First-principles data

Crystal & Space group & Case & lab value & Functional & Remark & Result \\
\hline
Sr$_2$NiI & P2$_1$/m & - & - & PBEsol & - & density of states within about 0.2 eV of the Fermi level 0.592 states/eV per atom \\
Ru5Ga3 & Cmmm & - & - & r2SCAN & - & density of states within about 0.2 eV of the Fermi level 0.536 states/eV per atom; spin polarisation near the Fermi level -11.23 %; largest spin moment on one atom 1.584 μB \\
CoIr$_3$ & Pm$\bar{3}$m & - & - & WC & - & density of states within about 0.2 eV of the Fermi level 1.422 states/eV per atom; mean Fermi velocity 4.027 10⁵ m/s \\
YPt2Ge2 & P4/nmm & at 12 GPa & - & HSE06 & - & density of states within about 0.2 eV of the Fermi level 0.293 states/eV per atom \\
Sr2Pt3AuGa4 & P-4m2 & +1% biaxial strain in the (001) plane & - & mBEEF & - & density of states within about 0.2 eV of the Fermi level 0.451 states/eV per atom \\
Rh$_4$Ni$_5$ & I4/mmm & - & - & r2SCAN & - & density of states within about 0.2 eV of the Fermi level 0.949 states/eV per atom; spin polarisation near the Fermi level -27.62 %; largest spin moment on one atom 0.876 μB \\
HfZrTaS$_6$ & P3m1 & external pressure of 0.5 GPa & - & HSE06+D3(BJ) & - & density of states within about 0.2 eV of the Fermi level 0.205 states/eV per atom \\
MnCo2Sn & Fm-3m & +3% uniaxial strain along [110], other dimensions held & unstrained MnCo2Sn (L2_1, Fm-3m): ordered moment = 3.6 μB (for Mn) & HSE06 & doubtful: the cells may be in different spin or electronic states, so their differences needn't come from the stated change & density of states within about 0.2 eV of the Fermi level 0.471 states/eV per atom; spin polarisation near the Fermi level -42.88 %; largest spin moment on one atom 3.844 μB \\
Fe$_6$PtPdNi$_2$ & P4mm & - & - & PBEsol & - & density of states within about 0.2 eV of the Fermi level 0.802 states/eV per atom; spin polarisation near the Fermi level -44.32 %; largest spin moment on one atom 2.850 μB \\
NbV3CN3 & P3m1 & - & - & r2SCAN & - & density of states within about 0.2 eV of the Fermi level 0.316 states/eV per atom; spin polarisation near the Fermi level 28.47 %; largest spin moment on one atom 1.427 μB \\
HgGeBi$_2$ & I$\bar{4}$2d & - & - & HSE06 & - & density of states within about 0.2 eV of the Fermi level 0.090 states/eV per atom \\
Ni5CuGa4 & P4/mmm & -2.4% biaxial strain in the (001) plane & - & vdW-DF2 & - & density of states within about 0.2 eV of the Fermi level 0.466 states/eV per atom \\
ZrPd8 & I4/mmm & - & - & PBEsol & - & density of states within about 0.2 eV of the Fermi level 0.944 states/eV per atom \\
Sc$_2$AgLi & Cmcm & lattice fixed to that of Sc$_2$AgZn & - & WC & - & density of states within about 0.2 eV of the Fermi level 1.052 states/eV per atom \\
GeSi$_7$C$_2$ & Imm2 & external pressure of 3 GPa & - & PBEsol & - & density of states within about 0.2 eV of the Fermi level 0.231 states/eV per atom \\
ScCrC$_2$ & P4/nmm & - & - & PBEsol+SOC & - & density of states within about 0.2 eV of the Fermi level 0.549 states/eV per atom \\